r²SCAN predicts that Mn7P4 [P-6m2] has a magnetic moment of 0.00 μB per atom. r²SCAN gives the strontium calcium fluoride SrCaF5 [P4/mmm, #123] a magnetic moment of 0.14 μB per atom. r²SCAN predicts that the lanthanum ruthenium palladium arsenide La2RuPd3As4 [P-4m2, #115] has a magnetic moment of 0.00 μB per atom. r²SCAN gives TiVRuAl intermetallic [F-43m, #216] a magnetic moment of 0.64 μB per atom. r²SCAN predicts that NiS [P42/mnm] has a magnetic moment of 0.00 μB per atom. r²SCAN gives La4CoAu intermetallic [C2/c, #15] a magnetic moment of 0.00 μB per atom. r²SCAN gives the thallium vanadium sulfide TlV2S4 [Imm2, #44] a magnetic moment of 0.00 μB per atom. r²SCAN gives Sc2Co3Ir intermetallic [P63/mmc, #194] a magnetic moment of 0.00 μB per atom. r²SCAN predicts that the rubidium sodium cadmium fluoride Rb3NaCd2F9 [P-3m1, #164] has a magnetic moment of 0.07 μB per atom. r²SCAN predicts that Na2CrV2Se6 [C2/m] has a magnetic moment of 0.55 μB per atom. r²SCAN+U gives MgMn4Si8O22 [P1, #1] a magnetic moment of 0.00 μB per atom. r²SCAN gives ScZr2Au3 intermetallic [Cmmm, #65] a magnetic moment of 0.22 μB per atom.